Computed values

According to r²SCAN+rVV10, the band of the O-H stretch of hydrogen-bonded OH bonded to Si (the lower in wavenumber of 2 such; one mode per cell) at the reacting site after the step O-H* + O-Hf(OH)3* → (O)2Hf(OH)2* + H2O (earlier: HfCl4 binds at O-H and loses Cl as HCl, then H2O replaces the grafted group's Cl with OH, releasing HCl (three times)) on amorphous SiO₂ with 4.1 OH/nm² (1.5 nm² cell) (remark: not checked against measurements; one small patch, and a learned potential made the glass; the product may have lower forms) has an absolute IR intensity A per cell (E-field perpendicular to the surface) of 290 km/mol.